Simulation summary

Formula, Space group, Case, Method, Remark, Result
(010) monoclinic In2MgSb surface, Cm, film thickness 8.2 Å, DFT (PBEsol), -, mean nearest-neighbor separation 2.968 Å; distance between the top and bottom atomic planes of the slab 7.254 Å; minimum interatomic distance 2.902 Å
(010) orthorhombic WTaSi4 surface, Cmmm, film thickness 4.0 Å, DFT (PBEsol), -, mean nearest-neighbor separation 2.518 Å; distance between the top and bottom atomic planes of the slab 2.477 Å; minimum interatomic distance 2.477 Å
(100) tetragonal LaSiGeTaO8 surface, I-4m2, film thickness 3.5 Å, r2SCAN meta-GGA, -, mean nearest-neighbor separation 1.765 Å; distance between the top and bottom atomic planes of the slab 2.769 Å; minimum interatomic distance 1.589 Å
(11-20) trigonal Sn2CGe surface, P3m1, film thickness 5.9 Å, DFT (PBE), -, mean nearest-neighbor separation 2.198 Å; distance between the top and bottom atomic planes of the slab 5.083 Å; minimum interatomic distance 1.470 Å
chalcopyrite LiInTe2, I-42d, "(110) surface, 11.5 Å film", DFT (PBE), -, mean nearest-neighbor separation 2.758 Å; distance between the top and bottom atomic planes of the slab 9.991 Å; minimum interatomic distance 2.674 Å
FeTeS, Pmn21, "(100) surface, 9.0 Å film", DFT (PBEsol), doubtful, mean nearest-neighbor separation 2.242 Å; distance between the top and bottom atomic planes of the slab 7.575 Å; minimum interatomic distance 2.091 Å
(010) orthorhombic silver copper sulfide surface, Pnma, film thickness 4.0 Å, r2SCAN meta-GGA, -, mean nearest-neighbor separation 2.236 Å; distance between the top and bottom atomic planes of the slab 3.102 Å; minimum interatomic distance 2.159 Å
LaPd2Sb2, P4/nmm, "(100) surface, 7.1 Å film", DFT (PBE), -, mean nearest-neighbor separation 2.777 Å; distance between the top and bottom atomic planes of the slab 5.377 Å; minimum interatomic distance 2.575 Å
rhombohedral PbSi4C4Sn, R3m, "ultrathin sheet, 1 layer thick", rev-vdW-DF2, -, mean nearest-neighbor separation 2.028 Å; vertical distance between the top and bottom atoms 13.20 Å; length of lattice vector a 3.129 Å
(001) C49 zirconium disilicide surface, -, film thickness 7.3 Å, DFT (PBEsol), -, mean nearest-neighbor separation 2.512 Å; distance between the top and bottom atomic planes of the slab 5.699 Å; minimum interatomic distance 2.384 Å
InAl4P3As2, Cm, "(010) surface, 4.0 Å film", DFT (PBE), -, mean nearest-neighbor separation 2.360 Å; distance between the top and bottom atomic planes of the slab 2.880 Å; minimum interatomic distance 2.302 Å
PdNiGe2, Pmc21, "(010) surface, 12.0 Å film", r2SCAN meta-GGA, -, mean nearest-neighbor separation 2.399 Å; distance between the top and bottom atomic planes of the slab 10.84 Å; minimum interatomic distance 2.343 Å
(11-20) hexagonal ZnGdSi surface, P-6m2, film thickness 4.1 Å, DFT (PBEsol), -, mean nearest-neighbor separation 2.587 Å; distance between the top and bottom atomic planes of the slab 2.520 Å; minimum interatomic distance 2.421 Å
(11-20) hexagonal CuNb surface, P63/mmc, film thickness 4.0 Å, DFT (PBEsol), -, mean nearest-neighbor separation 2.435 Å; distance between the top and bottom atomic planes of the slab 3.223 Å; minimum interatomic distance 2.331 Å
(11-20) rhombohedral BeGeAs2 surface, R3m, film thickness 5.7 Å, DFT (PBEsol), -, mean nearest-neighbor separation 2.279 Å; distance between the top and bottom atomic planes of the slab 4.277 Å; minimum interatomic distance 2.187 Å
CoNiGe2Si2, R3m, "(11-20) surface, 5.8 Å film", DFT (PBEsol), -, mean nearest-neighbor separation 2.336 Å; distance between the top and bottom atomic planes of the slab 4.143 Å; minimum interatomic distance 2.296 Å
(11-20) trigonal ordered Ga0.5Al0.5N surface, P3m1, film thickness 9.5 Å, DFT (PBE), -, mean nearest-neighbor separation 1.876 Å; distance between the top and bottom atomic planes of the slab 8.054 Å; minimum interatomic distance 1.803 Å
(110) cubic RuMo surface, Pm-3m, film thickness 11.0 Å, DFT (PBE), "doubtful: the cells may differ in a second way, such as a distortion that only some of them made, so their differences needn't come from the stated change", mean nearest-neighbor separation 2.652 Å; distance between the top and bottom atomic planes of the slab 9.606 Å; minimum interatomic distance 2.529 Å
(010) C54-titanium disilicide surface, -, film thickness 4.1 Å, DFT (PBEsol), -, mean nearest-neighbor separation 2.458 Å; distance between the top and bottom atomic planes of the slab 3.015 Å; minimum interatomic distance 2.436 Å
In2Bi, P63/mmc, "(11-20) surface, 5.4 Å film", DFT (PBEsol), -, mean nearest-neighbor separation 3.168 Å; distance between the top and bottom atomic planes of the slab 2.782 Å; minimum interatomic distance 3.100 Å
(11-20) hexagonal AuNaTe surface, P63/mmc, film thickness 7.1 Å, DFT (PBE), -, mean nearest-neighbor separation 2.789 Å; distance between the top and bottom atomic planes of the slab 5.294 Å; minimum interatomic distance 2.627 Å
rhombohedral Sb, R-3m, "(10-11) surface, 7.2 Å film", DFT (PBE), -, mean nearest-neighbor separation 2.970 Å; distance between the top and bottom atomic planes of the slab 5.235 Å; minimum interatomic distance 2.970 Å
(11-20) rhombohedral ordered Ga0.5Al0.5P0.5Sb0.5 surface, R3m, film thickness 8.3 Å, DFT (PBE), -, mean nearest-neighbor separation 2.444 Å; distance between the top and bottom atomic planes of the slab 7.310 Å; minimum interatomic distance 2.361 Å
(010) orthorhombic TiHfN surface, Cmmm, film thickness 15.1 Å, DFT (PBE), -, mean nearest-neighbor separation 2.136 Å; distance between the top and bottom atomic planes of the slab 14.17 Å; minimum interatomic distance 2.090 Å
ferroelectric LiNbO3, R3c, "(11-20) surface, 10.3 Å film", DFT (PBEsol), -, mean nearest-neighbor separation 1.877 Å; distance between the top and bottom atomic planes of the slab 9.612 Å; minimum interatomic distance 1.766 Å
(11-20) trigonal GeSi3C3Sn surface, P3m1, film thickness 6.7 Å, DFT-LDA, -, mean nearest-neighbor separation 1.918 Å; distance between the top and bottom atomic planes of the slab 6.896 Å; minimum interatomic distance 1.753 Å
L10 PdZn, P4/mmm, "(101) surface, 13.3 Å film", DFT (PBE), -, mean nearest-neighbor separation 2.639 Å; distance between the top and bottom atomic planes of the slab 11.27 Å; minimum interatomic distance 2.592 Å
MgNi2O3, P-3m1, "(10-10) surface, 5.1 Å film", DFT (PBEsol), -, mean nearest-neighbor separation 1.870 Å; distance between the top and bottom atomic planes of the slab 3.754 Å; minimum interatomic distance 1.804 Å
tetragonal ZrOS, P4/nmm, "(101) surface, 9.3 Å film", r2SCAN meta-GGA, -, mean nearest-neighbor separation 2.272 Å; distance between the top and bottom atomic planes of the slab 10.23 Å; minimum interatomic distance 2.009 Å
(010) orthorhombic W3GeSi5 surface, Fmm2, film thickness 6.8 Å, DFT (PBEsol), -, mean nearest-neighbor separation 2.522 Å; distance between the top and bottom atomic planes of the slab 4.746 Å; minimum interatomic distance 2.495 Å
(110) tetragonal Zn2HfSr surface, P4/mmm, film thickness 7.4 Å, DFT (PBE), -, mean nearest-neighbor separation 2.926 Å; distance between the top and bottom atomic planes of the slab 6.082 Å; minimum interatomic distance 2.772 Å
TaNbAsP, Imm2, "(100) surface, 10.1 Å film", DFT (PBEsol), -, mean nearest-neighbor separation 2.487 Å; distance between the top and bottom atomic planes of the slab 8.718 Å; minimum interatomic distance 2.360 Å